crystal  space group  case  functional  result
MgZr<sub>3</sub>C<sub>2</sub>  No. 194  B atom occupying a C lattice site, 1 in 12  MS1  near-Fermi-level density of states (DOS, window half-width ≈ 0.4 eV) 0.531 states/eV per atom
D0c Pt<sub>3</sub>Al  -  Sb atom occupying an Al lattice site, 1 in 8  DFT (PBEsol)  near-Fermi-level density of states (DOS, window half-width ≈ 0.4 eV) 0.492 states/eV per atom
Zr<sub>2</sub>S<sub>3</sub>  No. 12  neutral vacancy on the Zr sublattice (site 1 of 3), 30-atom cell  GFN1-xTB (tight binding)  near-Fermi-level density of states (DOS, window half-width ≈ 0.4 eV) 2.105 states/eV per atom
Ta<sub>3</sub>B<sub>4</sub>  No. 71  Al atom occupying a B lattice site (9-fold site), 1 in 20  HSE06 hybrid DFT  near-Fermi-level density of states (DOS, window half-width ≈ 0.4 eV) 0.239 states/eV per atom
Ta<sub>2</sub>Se  No. 129  Lu atom occupying a Ta lattice site (14-fold site), 1 in 16  HSE06+D3(BJ)  near-Fermi-level density of states (DOS, window half-width ≈ 0.4 eV) 0.337 states/eV per atom
In3Te4  R-3m  Ir substituting for In (site 2 of 2), 1 in 12  rev-vdW-DF2  near-Fermi-level density of states (DOS, window half-width ≈ 0.4 eV) 0.260 states/eV per atom
RhCoCu2Al6  P3m1, trigonal  mercury substituting for aluminum (Hg(Al)) (next to 6 Al, 1 Co, 1 Cu and 3 Rh), on 1 of 18 sublattice sites  r2SCAN meta-GGA  near-Fermi-level density of states (DOS, window half-width ≈ 0.4 eV) 0.366 states/eV per atom
Cu<sub>2</sub>GeTe<sub>3</sub>  No. 9  neutral interstitial H, 36-atom cell  TM  near-Fermi-level density of states (DOS, window half-width ≈ 0.4 eV) 0.267 states/eV per atom
Ag2CuSbS4  I-42m  Te substituting for S, 1 in 16  r2SCAN+SOC  near-Fermi-level density of states (DOS, window half-width ≈ 0.4 eV) 0.165 states/eV per atom
Ca<sub>4</sub>Mg<sub>6</sub>Zn<sub>3</sub>In  No. 1  -  r2SCAN meta-GGA  near-Fermi-level density of states (DOS, window half-width ≈ 0.4 eV) 0.507 states/eV per atom; enthalpy of mixing ΔH<sub>mix</sub> from the C2/m end members Ca<sub>2</sub>Mg<sub>3</sub>Zn<sub>2</sub> and Ca<sub>2</sub>Mg<sub>3</sub>In<sub>2</sub> 4.204 meV/atom
Pd<sub>3</sub>Te  No. 82  -  HSE03  near-Fermi-level density of states (DOS, window half-width ≈ 0.4 eV) 0.317 states/eV per atom
CrPd<sub>12</sub>Sn<sub>3</sub>  No. 123  In atom occupying a Sn lattice site (site 1 of 2), 1 in 6  r2SCAN+rVV10  near-Fermi-level density of states (DOS, window half-width ≈ 0.4 eV) 0.671 states/eV per atom; spin polarisation in the vicinity of the Fermi level 27.13 %; total spin magnetic moment of the cell 6.308 μB; largest on-site spin moment 3.463 μB
W<sub>3</sub>MoCu<sub>2</sub>Al<sub>10</sub>  No. 123  Pb atom occupying an Al lattice site (next to 6 Al, 2 Cu, 1 Mo and 3 W), 1 in 20  optB88-vdW  near-Fermi-level density of states (DOS, window half-width ≈ 0.4 eV) 0.241 states/eV per atom
Cd<sub>2</sub>Sn<sub>2</sub>S<sub>3</sub>Te  No. 99  -  HSE06 hybrid DFT  near-Fermi-level density of states (DOS, window half-width ≈ 0.4 eV) 0.079 states/eV per atom
BaCuBi  No. 187  Ag atom occupying a Cu lattice site, 1 in 8  mBEEF  near-Fermi-level density of states (DOS, window half-width ≈ 0.4 eV) 0.209 states/eV per atom
FeCo5Ni12  Cmmm  neutral Co vacancy (site 3 of 3), 36-atom cell  HSE06 hybrid DFT  near-Fermi-level density of states (DOS, window half-width ≈ 0.4 eV) 0.313 states/eV per atom; spin polarisation in the vicinity of the Fermi level -37.28 %; total spin magnetic moment of the cell 41.53 μB; largest on-site spin moment 3.362 μB